{"compound": "the reaction CCH2CHC* → CCHCHC* + H* on Rh(211)", "method": "r²SCAN+rVV10//rev-vdW-DF2", "remark": "not checked against measurements; the slab's lower magnetic state isn't used", "reaction energy (each species adsorbed separately) [eV]": -0.41}
{"compound": "bare Ru(0001)", "system": "reaction AlEt3 → AlEt2* + Et* (AlEt3 = triethylaluminium) at a full inhibitor layer of (dimethylamino)trimethylsilane (bound by SiMe3(NMe2) → SiC5H14N* + ½ H2; 1.9 per nm²), 1.57 nm² cell", "method": "r²SCAN+rVV10", "remark": "not checked against measurements; the inhibitors move aside, over an unknown barrier", "reaction energy (from the separated reactants to the adsorbed products) [eV]": -1.42}
{"compound": "elementary step Ta(C2H5)I4(ads) + H(ads) → TaI4(ads) + C2H6(ads) on the Al-terminated (110) surface of Al3Ta", "method": "r²SCAN+rVV10//rev-vdW-DF2", "remark": "this method puts whole depositions too far uphill", "reaction energy (each species adsorbed separately) [eV]": -1.65}
{"compound": "β-Si3N4(0001) with 6.0 NH2 and 6.0 NH per nm²", "system": "reaction N-H* + HfCl4 → N-HfCl3* + HCl (first ligand exchange), 1.50 nm² cell", "method": "r²SCAN+rVV10", "remark": "not checked against measurements", "reaction energy (from the separated reactants to the separated products) [eV]": -0.21, "reaction energy (from the separated reactants to the separated products, at the best site found) [eV]": -0.71, "reaction energy (from the separated reactants to the adsorbed products, before desorption) [eV]": -0.66, "desorption energy of the gaseous product [eV]": 0.45}
{"compound": "amorphous Al2O3 film surface with an areal OH density of 7.2/nm²", "system": "reaction [C6H6N]* + WF6 → F* + [C6H6N]WF5 at a full inhibitor layer of aniline (bound by aniline + OH* → C6H6N* + H2O; 4.5 per nm²), supercell area of 1.11 nm²", "method": "optB88-vdW//r²SCAN+rVV10", "remark": "not checked against measurements; one patch of a glass that a learned potential made; the slab has a lower form", "reaction energy (from the separated reactants to the separated products) [eV]": 0.86}
{"compound": "reaction Ni(tmeda)Cl* + AlH3Cl* → NiH(tmeda)Cl* + AlH2Cl* on Al/Ni-terminated NiAl(110)", "system": "tmeda: tetramethylethylenediamine", "method": "RPBE//rev-vdW-DF2", "remark": "this method puts whole depositions too far uphill", "reaction energy (each species adsorbed separately) [eV]": -0.35}
{"compound": "SiBr* + H* → HBr* + Si* on Mo(110)", "method": "optB88-vdW//rev-vdW-DF2", "remark": "not checked against measurements", "reaction energy (each species adsorbed separately) [eV]": 1.55}
{"compound": "Si(111):H with one H per top Si", "system": "etch step (*Si)2SiF2 + F2(g) → (*Si)SiF3 + *SiF (F2 breaking the Si-Si back bond; once the site has reacted with 1 HF), cell area 1.15 nm²", "method": "ωB97M-V//r²SCAN+rVV10", "remark": "not checked against measurements; a ligand bridges two atoms, which the equation doesn't show; other bonds change too", "reaction energy (from the separated reactants to the product) [eV]": -6.11}
{"compound": "cleavage of hydrogen from surface-bound CH3, with CH2 and H both staying adsorbed, on θ-CuAl2(001) terminated by aluminum", "method": "r²SCAN+rVV10//rev-vdW-DF2", "remark": "not checked against measurements", "reaction energy (each species adsorbed separately) [eV]": -0.15}
{"compound": "the reaction CHCHC* → CHC* + CH* on Si-terminated tetragonal MoSi2(112)", "method": "RPBE//rev-vdW-DF2", "remark": "not checked against measurements; the surface itself rearranges", "reaction energy (each species adsorbed separately) [eV]": 0.23}
{"compound": "α-cristobalite SiO2(101) with 4.9 single silanols per nm²", "system": "reaction Hf-O-H* + TiCl4 → Hf-O-TiCl3* + HCl (next cycle's ligand exchange; following O-H* + HfCl4 → O-HfCl3* + HCl and then O-HfCl3* + H2O → O-HfCl2(OH)* + HCl and then O-HfCl2(OH)* + H2O → O-HfCl(OH)2* + HCl and then O-HfCl(OH)2* + H2O → O-Hf(OH)3* + HCl; the grafted Hf is bonded to one O and one OH of the surface), 1.63 nm² cell", "method": "RPBE//r²SCAN+rVV10", "remark": "not checked against measurements; other bonds change too", "reaction energy (from the separated reactants to the separated products) [eV]": 0.35, "reaction energy (from the separated reactants to the adsorbed products, before desorption) [eV]": 0.62, "desorption energy of the gaseous product [eV]": -0.27}
{"compound": "amorphous Si2N2O with surface coverages of 1.7 nm⁻² for NH2, 3.4 nm⁻² for OH and 3.4 nm⁻² for NH", "system": "reaction O-H* + MoCl5 → O-MoCl4* + HCl, supercell area of 1.18 nm²", "method": "optB88-vdW//r²SCAN+rVV10", "remark": "not checked against measurements; its edge-sharing tetrahedra may be unusually reactive; one patch of a glass that a learned potential made; the slab has a lower form", "reaction energy (from the separated reactants to the adsorbed products) [eV]": -0.91, "reaction energy (from the separated reactants to the separated products) [eV]": -0.86, "desorption energy of the gaseous product [eV]": 0.06}
{"compound": "loss of one H atom from adsorbed SiH2Br2 to the surface, forming SiHBr2* and H*, on Si-terminated Mo3Si(110)", "method": "optB88-vdW//rev-vdW-DF2", "remark": "not checked against measurements", "reaction energy (each species adsorbed separately) [eV]": 0.05}
{"compound": "the reaction Co(acac)2* → Co(CH3C(O)CHC(CH2)O)(acac)* + H* on Co/Si-terminated CoSi(100)", "system": "acac: acetylacetonate", "method": "RPBE//rev-vdW-DF2", "remark": "this method puts whole depositions too far uphill", "reaction energy (each species adsorbed separately) [eV]": 0.52}
{"compound": "reaction Mo(N(CH3)2)4* → Mo(CH3NCH2)(N(CH3)2)3* + H* on Mo/N-terminated β-Mo2N(001)", "method": "r²SCAN+rVV10//rev-vdW-DF2", "remark": "this method puts whole depositions too far uphill; may include the slab's own magnetism", "reaction energy (each species adsorbed separately) [eV]": -0.27}
{"compound": "the reaction Ti(Cp)* → Ti* + (Cp)* on N/Ti-terminated TiN(100)", "method": "optB88-vdW//rev-vdW-DF2", "remark": "this method puts whole depositions too far uphill", "reaction energy (each species adsorbed separately) [eV]": 1.63}
{"compound": "RhCl3* ⟶ RhCl2* + Cl* at the Si-terminated (011) facet of RhSi (MnP structure type, lattice constants b < a < c)", "method": "rev-vdW-DF2", "remark": "this method puts whole depositions too far uphill", "reaction energy (each species adsorbed separately) [eV]": -0.86}
{"compound": "amorphous phase of GeS2", "system": "reaction Ge-S + HF → Ge-F + H-S of one molecule with one Ge-S bond, at a typical Ge–S–Ge linkage of 82°, breaking bond 2.27 Å, target Ge bonded to 4 S, leaving S to 2 Ge", "method": "r²SCAN on r²SCAN+rVV10 geometries", "remark": "the same calculation in r2SCAN+rVV10 missed its lab check on reaction energies; a learned potential made the glass", "reaction energy (from the free gas and the empty glass, negative if favourable) [eV]": -0.10}
{"compound": "amorphous hydrogenated silicon carbide (a-SiC:H) containing 42 at.% hydrogen (Si40C44H60 model)", "system": "reaction Si-CH3 + H2O → Si-OH + CH4 of one molecule with one Si-CH3 bond, at one 1.89 Å bond picked for a low product, with the attacked Si bonded to 3 C and 1 Si, and the leaving C to 3 H and 1 Si at angles of 107°, 107° and 119° to the bond", "method": "PBE0-D3(BJ) on r²SCAN+rVV10 geometries", "remark": "the same calculation in r2SCAN+rVV10 missed its lab check on reaction energies; the glass is a bond-switching model", "reaction energy (from the free gas and the empty glass, with the by-product removed to the gas, negative if favourable) [eV]": -1.16}
{"compound": "decomposition of surface-bound WOF to surface-bound WF and oxygen adatom on W(110)", "method": "rev-vdW-DF2", "remark": "this method puts whole depositions too far uphill", "reaction energy (each species adsorbed separately) [eV]": -0.12}
{"compound": "reaction between surface-bound AlCl and H that leaves Al and HCl adsorbed on the (111) plane of iridium", "method": "RPBE//rev-vdW-DF2", "remark": "this method puts whole depositions too far uphill", "reaction energy (each species adsorbed separately) [eV]": 2.46}
{"compound": "reaction Ti(CH3)Cl3* + SiI3* → Ti(CH3)Cl2* + SiClI3* on the Si-terminated C54-TiSi2(111) surface", "method": "optB88-vdW//rev-vdW-DF2", "remark": "this method puts whole depositions too far uphill; a pose that displaces a surface atom is lower", "reaction energy (each species adsorbed separately) [eV]": 1.26}
{"compound": "IrI2* → IrI* + I* on Al/Ir-terminated IrAl(110)", "method": "r²SCAN+rVV10//rev-vdW-DF2", "remark": "this method puts whole depositions too far uphill", "reaction energy (each species adsorbed separately) [eV]": 0.54}
{"compound": "amorphous Zr2Al2O7", "system": "reaction Al-O + HF → Al-F + H-O of one molecule with one Al-O bond, mean over 3 typical bonds", "method": "r²SCAN on r²SCAN+rVV10 geometries", "remark": "the same calculation in r2SCAN+rVV10 missed its lab check on reaction energies; a learned potential made the glass; the search is unsure in glasses with a metal; many such bonds gave no path; at some sites the attacked bond doesn't fully break; at some sites it includes a lasting rearrangement of the glass", "reaction energy (from the free gas and the empty glass, negative if favourable) [eV]": -0.31}